Crystal & Case & Theory & Remark & Result \\
\hline
clean (110) facet of W & (cyclopentadienyl)trimethoxohafnium adsorbed on a full inhibitor layer of butanethiol (bound by BuSH → C4H9* + S* + ½ H2; 2.7 per nm²), less one molecule per cell,, 1.48 nm² surface unit cell, gas-phase pressure of 10 Pa & transition-state theory on r2SCAN+rVV10 & not checked against measurements; with estimated vibrations & log10 of the equilibrium site occupancy (fraction of sites) by the intact molecule at 250 °C, neglecting reactions -5.2 \\
loss of one H atom from adsorbed CH$_2$CHCHC to the surface, forming CHCHCHC* and H*, on Al-terminated RuAl(100) & - & r2SCAN+rVV10//rev-vdW-DF2 & the same calculation in rev-vdW-DF2 missed its lab check & intrinsic activation energy of the surface step, from the adsorbed reactant 1.16 eV \\